Computed values

AgIn5Se8 [P-42m]; strained cells' stresses (r²SCAN+rVV10); longitudinal (P-wave) modulus fed into AMSET 54 GPa
MgZn2Se3 [Cmc21], (010) surface; r²SCAN+rVV10; γ_surf 0.52 J/m^2